We ran DFT-r2SCAN on Pd2Pt2P (Ccc2) and found that its stiffness coefficient c$_{11}$ is 278 GPa, its stiffness coefficient c$_{12}$ is 165 GPa, its stiffness coefficient c$_{13}$ is 183 GPa, its stiffness coefficient c$_{22}$ is 255 GPa, its stiffness coefficient c$_{23}$ is 142 GPa and its stiffness coefficient c$_{33}$ is 246 GPa. We ran r2SCAN+rVV10 on orthorhombic Cs$_{2}$BeHfSe$_{4}$ (Fddd) and found that its energy above the convex hull is 53 meV/atom, its atomisation energy per atom is 4.27 eV per atom, its crystal density is 4.74 g/cm^3 and its ΔH$_{f}$ (incl. SOC) is -1.400 eV per atom.